DFT results

* Ca2RhC2 in P-3m1: r2SCAN Rh 4d electron count per atom (filled states) 8.6, mean energy of the filled rhodium 4d states measured from the Fermi level -2.91 eV, C 2p electron count per atom (filled states) 3.4, mean energy of the filled carbon 2p states measured from the Fermi level -5.67 eV